DFT results

HSE06 hybrid DFT predicts that a pair made of a phosphorus atom occupying a silicon lattice site and interstitial carbon in 4H-SiC (4H polytype, charge 0, spin 1/2, on the hexagonal site of Si, about Cs symmetry, nucleus: C with 1 P at 1.80 Å and 3 Si at 1.88 to 1.93 Å, 2.84 Å from the atom with the most spin, mean of 2 alike) has a ¹³C isotropic hyperfine parameter a$_{iso}$ of 32.2 MHz, a dipolar ¹³C hyperfine coupling constant T (A∥ = a$_{iso}$ + 2T) of 2.95 MHz, a spin density integrated over the atom's Voronoi cell of 0.030 electrons, a s-projected spin magnetization within the atom's PAW sphere of 0.005 electrons and a N$_{p}$↑ − N$_{p}$↓ in the atom's PAW sphere of 0.014 electrons.